First-principles data

Within DFT-r2SCAN, lithium niobate [R3c, no. 161] (LiNbO3-type, equibiaxial tensile strain in the (11-20) plane, relaxed along the plane normal) is found to have a Li-O bond length (most elongated bond) under a biaxial strain of 0% of 2.049 Å, a Li-O bond length (most elongated bond) under a biaxial strain of 0.8% of 2.071 Å, a Li-O bond length (most elongated bond) under a biaxial strain of 2% of 2.104 Å, a Li-O bond length (most elongated bond) under a biaxial strain of 4% of 2.198 Å and a Li-O bond length (most elongated bond) under a biaxial strain of 6% of 2.359 Å.